Computed values

Crystal; Symmetry; Case; Method; Work function [eV]
orthorhombic VMn₂NiP₂ (001); No. 26; top layer V, then Mn; DFT (r2SCAN); 3.36